Simulation summary

formula & system & theory & remark & energy with respect to the AbbA BaC stacking configuration [meV per unit cell] & vdW gap d_vdW (atomic plane to atomic plane) [Å] \\
\hline
single-layer GaSe capped with an antiparallel MgBr2 monolayer in the AbbA CbA arrangement & sites labeled bottom to top, uppercase for anions and lowercase for cations, strained to the same lattice parameter & rev-vdW-DF2 & not checked against measurements; sensitive to the choice of valence shells & -1.99 & 3.250 \\
GaS/PtSSe van der Waals heterostructure with GaS below and PtSSe above, AbbA CbA stacked, PtSSe sequence Se-Pt-S from the bottom & sites labeled bottom to top, uppercase for anions and lowercase for cations, strained to the same lattice parameter & optB86b-vdW & not checked against measurements; sensitive to the choice of valence shells & 0.63 & 3.098 \\